Computed values

Within HSE06@PBE, the (11-20) face of B2NP (R3m, rhombohedral) (8.7-Å-thick slab) is found to have an ionization energy of 5.3 eV.